First-principles data

[r2SCAN+rVV10] amorphous 61.7SiO2·14.2Li2O·9.3Al2O3·14.8SrO (remark: a learned potential made the glass): density = 2.757 g/cm³, Young's modulus = 71.4 GPa, mean coordination of the cations = 4.34, mean bond length = 1.917 Å, formation energy = -3.00 eV/atom
[r2SCAN+rVV10] amorphous Ge45Te50Se5 (remark: a learned potential made the glass): density = 5.504 g/cm³, Young's modulus = 29.0 GPa, mean coordination = 2.90, mean bond length = 2.701 Å, formation energy = 0.0359 eV/atom
[r2SCAN+rVV10] amorphous Al68B11Ge11Y10 oxide (remark: a learned potential made the glass): density = 3.547 g/cm³, Young's modulus = 132 GPa, mean coordination of the cations = 4.67, mean bond length = 1.854 Å, formation energy = -3.04 eV/atom
[r2SCAN+rVV10] amorphous Mg29Zn29Ga23Hf19 oxide (remark: a learned potential made the glass): density = 5.749 g/cm³, Young's modulus = 113 GPa, mean coordination of the cations = 4.76, mean bond length = 2.001 Å, formation energy = -2.52 eV/atom
[HSE06] amorphous 82.4SiO2·17.6Ta2O5 (remark: a learned potential made the glass): calculated gap with tail states = 5.30 eV
[r2SCAN with HSE06's shift] amorphous 47.1TiO2·35.3HfO2·17.6Ta2O5 (remark: a learned potential made the glass): calculated Tauc gap = 4.28 eV, refractive index at 633 nm = 2.171
[r2SCAN+rVV10] amorphous In35Sn30Al20Ga15 oxide (remark: a learned potential made the glass): density = 5.999 g/cm³, Young's modulus = 129 GPa, mean coordination of the cations = 5.41, mean bond length = 2.040 Å, formation energy = -2.08 eV/atom
[r2SCAN] amorphous Zr80Hf10P10 (remark: a learned potential made the glass): density = 7.083 g/cm³, mean coordination = 12.0, mean bond length = 3.148 Å, formation energy = -0.214 eV/atom
[r2SCAN+rVV10] amorphous Si0.63Ca0.37O0.684N0.631 (remark: a learned potential made the glass): density = 2.900 g/cm³, Young's modulus = 115 GPa, mean coordination of the cations = 4.78, mean bond length = 2.057 Å, formation energy = -2.22 eV/atom
[r2SCAN+rVV10] amorphous Hf52Nb23Al14La11 oxide (remark: a learned potential made the glass): density = 7.154 g/cm³, Young's modulus = 122 GPa, mean coordination of the cations = 6.12, mean bond length = 2.106 Å, formation energy = -3.46 eV/atom
[r2SCAN] amorphous 76SnO2·11.7In2O3·12.3ZnO (remark: a learned potential made the glass): static dielectric constant = 15.2
[r2SCAN with HSE06's shift] amorphous Ge38Si25Se37 (remark: a learned potential made the glass; this method failed a lab check: Tauc gap, between like materials): calculated Tauc gap = 1.01 eV
[r2SCAN] amorphous Ni60B40 (remark: a learned potential made the glass): density = 7.593 g/cm³, mean coordination = 11.3, mean bond length = 2.280 Å, formation energy = -0.165 eV/atom
[r2SCAN with HSE06's shift] amorphous Al32In27Zn26Sn15 oxide (remark: a learned potential made the glass): refractive index at 633 nm = 1.926
[r2SCAN with HSE06's shift] amorphous Ge13Te18Se69 (remark: a learned potential made the glass; this method failed a lab check: Tauc gap, between like materials): calculated Tauc gap = 1.19 eV
[r2SCAN with HSE06's shift] amorphous Ge26Si26Se48 (remark: a learned potential made the glass): refractive index at 1550 nm = 2.866